Calculated properties

When the point defect V_C⁰ in orthorhombic CSi3 [#44] (40-atom cell, Si-rich growth conditions) is calculated with SevenNet-0 (machine-learned potential) (remark: doubtful: it relaxed to a cell whose proportions differ from the given one's by over 8%), the energy of formation is 1.17 eV.
We ran MACE-MPA-0 (machine-learned potential) on monoclinic Ge2Si4TaW2 [#8] and found that its isotropic shear modulus μ (Hill approximation) is 155.9 GPa, its modulus of elasticity (Hill average) is 380.6 GPa, its Voigt-Reuss-Hill Poisson ratio ν_VRH is 0.221, its polycrystalline longitudinal sound velocity is 6.472 km s⁻¹, its transverse acoustic velocity vT in polycrystalline form is 3.874 km s⁻¹ and its elastic Debye temperature θD is 525.5 K.
When cubic ordered Cs0.25K0.75Br [#229] is calculated with DFT (PBE), the lattice parameter a is 8.291 Å.
We ran LAK on the point defect O_i⁰ in trigonal magnesium germanium nitride [#156] (biaxially strained by +2% in the (0001) plane (ordered-cell indices), supercell of 36 atoms, chemical potentials of the pure elements) (remark: doubtful: it includes the strain energy of another functional's geometry) and found that its energy of formation is -0.31 eV.
When the (001) surface of rutile TiO2 [P42/mnm] (8.9 Å film) is calculated with DFT (PBE), the mean NN distance is 1.805 Å, the geometric slab thickness excluding atomic radii is 7.683 Å and the minimum atomic pair distance r_min is 1.777 Å.
When the (001) surface of HfVO4 [P21] (5.0 Å film) is calculated with hybrid DFT (HSE06), the computed band gap Eg is 2.05 eV.
When a trigonal ordered Mg0.25Zn0.75O(11-20) slab [#156] (film thickness 8.1 Å) is calculated with PBE+D3(BJ), the electron affinity (EA) is 3.88 eV.
When rhombohedral ordered Cd0.5Hg0.5Te0.125S0.375Se0.5 [#160] is calculated with DFT (PBE), the ΔE_mix vs. R3m CdHgSSe and R3m CdHgTeSe is 7.583 meV atom⁻¹.
We ran r2SCAN+D3(BJ)-ATM on the point defect Te_As in trigonal Al2AsInP2 [#156] (substituted fraction x = 1/9) (remark: doubtful) and found that its ΔE_sub is 1.26 eV.
When a tetragonal ordered Hf0.5Ti0.5N(110) slab [#123] (film thickness 8.7 Å) is calculated with DFT (r2SCAN) (remark: doubtful: it includes the strain energy of another functional's geometry), the surface energy is 1.54 J/m².
When a 2D sheet of rhombohedral InSbSeTe2 [#160] (1-layer) is calculated with PBE+D3(BJ), the cleavage energy Ecl is 0.45 J/m².
We ran PET-MAD-S 1.6 (machine-learned potential) on the point defect Nb_W⁰ (next to 3 S and 3 Se) in trigonal ordered NbWS2.5Se1.5 [#156] (relative to the pure elements, supercell of 48 atoms) (remark: doubtful: it includes the strain energy of another functional's geometry) and found that its energy of formation is -1.10 eV.